Simulation summary

PET-OMat-S (machine-learned potential) gives trigonal Pt$_{3}$SSe$_{7}$Ti (P3m1) (remark: doubtful: it includes the strain energy of another functional's geometry) a ΔE$_{f}$ of -0.6 eV/atom.
MACE-MPA-0 (machine-learned potential) predicts that Ta2Nb3As5 (C2/m) has a ΔE$_{f}$ of -0.3 eV/atom.
WC predicts that orthorhombic Al$_{4}$Co$_{2}$MnNi (Cmmm) (Cmmm order with 43% unlike pairs) (remark: doubtful: it includes the strain energy of another functional's geometry) has a ΔE$_{f}$ of -0.5 eV/atom.
PBE+D3(BJ) predicts that trigonal CdCu$_{2}$O$_{4}$Sn (P$\bar{3}$m1) (remark: doubtful: it includes the strain energy of another functional's geometry) has a ΔE$_{f}$ of -0.8 eV/atom.
SevenNet-l3i5 (machine-learned potential) gives LaTi2S4I (P4/mmm) a ΔE$_{f}$ of -1.4 eV/atom.
DFT (LDA) gives tetragonal CNNbW (P4/mmm) a ΔE$_{f}$ of -0.5 eV/atom.
DFT-PBEsol predicts that trigonal CdSSe$_{2}$Sn$_{2}$ (P3m1) has a ΔE$_{f}$ of -0.5 eV/atom.
DFT-r2SCAN gives Y2Mn2O7 (Fd-3m) (spins ferromagnetic) (remark: doubtful: it includes the strain energy of another functional's geometry) a ΔE$_{f}$ of -3.0 eV/atom.
DFT (LDA) gives Al2PBi (R-3m) a ΔE$_{f}$ of -0.1 eV/atom.
DFT-r2SCAN predicts that orthorhombic Mo$_{5}$Ta$_{3}$ (Pmmm) has a ΔE$_{f}$ of -0.1 eV/atom.
DFT-PBE gives rhombohedral Cd$_{2}$GeO$_{6}$Sn (R3) a ΔE$_{f}$ of -1.4 eV/atom.
DFT (LDA) predicts that trigonal Bi$_{2}$Se$_{5}$Sr$_{2}$ (P$\bar{3}$m1) has a ΔE$_{f}$ of -1.1 eV/atom.
DFT-PBE predicts that cubic AgAuCd$_{2}$ (Fm$\bar{3}$m) has a ΔE$_{f}$ of -0.1 eV/atom.
rSCAN predicts that Fe5Co2PtNi2 (P4mm) (remark: doubtful: it includes the strain energy of another functional's geometry) has a ΔE$_{f}$ of -0.1 eV/atom.
PBE+D3(BJ) gives Re4Se5Te3 (P3m1) a ΔE$_{f}$ of 0.0 eV/atom.
vdW-DF2 gives cubic HfO$_{6}$PbSnZr (F$\bar{4}$3m) (remark: doubtful: it includes the strain energy of another functional's geometry) a ΔE$_{f}$ of -2.7 eV/atom.
DFT-r2SCAN predicts that tetragonal Ge$_{2}$NiRu (P4/mmm) has a ΔE$_{f}$ of -0.1 eV/atom.
MACE-MPA-0 (machine-learned potential) predicts that YNbO4 (P21) has a ΔE$_{f}$ of -3.2 eV/atom.
PET-MAD-S 1.6 (machine-learned potential) predicts that WReS2Te2 (Pm) (remark: doubtful: it includes the strain energy of another functional's geometry) has a ΔE$_{f}$ of -0.3 eV/atom.
rVV10 gives trigonal ordered HfSe$_{0.5}$Te$_{1.5}$ (P3m1) a ΔE$_{f}$ of -0.7 eV/atom.
PBE+D3(BJ) predicts that KLiAu2S2 (Amm2) has a ΔE$_{f}$ of -0.7 eV/atom.
PET-OMat-S (machine-learned potential) predicts that tetragonal ordered Si$_{0.5}$Sn$_{0.5}$ (I$\bar{4}$m2) has a ΔE$_{f}$ of 0.4 eV/atom.
revPBE gives monoclinic NiSi$_{4}$Ti$_{2}$Zr (Pm) a ΔE$_{f}$ of -0.5 eV/atom.
PBE+D3(BJ) gives rhombohedral Ga$_{2}$Se$_{2}$Te (R$\bar{3}$m) a ΔE$_{f}$ of -0.4 eV/atom.
DFT-PBEsol predicts that triclinic AsNb$_{2}$O$_{8}$Sb (P1) has a ΔE$_{f}$ of -2.1 eV/atom.
PET-MAD-S 1.6 (machine-learned potential) gives rhombohedral AlAsIn$_{3}$N$_{3}$ (R3m) a ΔE$_{f}$ of -0.3 eV/atom.
DFT-PBEsol predicts that monoclinic Hf$_{2}$O$_{8}$SnZr (C2/m) has a ΔE$_{f}$ of -3.1 eV/atom.
DFT-PBE gives orthorhombic O$_{6}$Pb$_{2}$SnZr (Pmm2) a ΔE$_{f}$ of -2.0 eV/atom.
PW91 gives monoclinic AuCu$_{3}$In$_{4}$ (P2/m) a ΔE$_{f}$ of 0.0 eV/atom.
DFT-PBEsol gives CoPtNi2Si4 (Pm) (remark: doubtful: it includes the strain energy of another functional's geometry) a ΔE$_{f}$ of -0.6 eV/atom.
DFT-PBE gives tetragonal CoTa$_{2}$ (I4/mcm) a ΔE$_{f}$ of -0.2 eV/atom.
PET-OMAD-S (machine-learned potential) predicts that trigonal ordered InP$_{0.5}$As$_{0.5}$ (P3m1) has a ΔE$_{f}$ of -0.2 eV/atom.